Simulation summary

Calculations on Ga2AsPS6Se2 (P1) with r2SCAN+D3(BJ) (remark: doubtful: it includes the strain energy of another functional's geometry) yield an E_mix (ref. GaAsS₃Se and GaPS₃Se, both P1) of 1.032 meV atom⁻¹.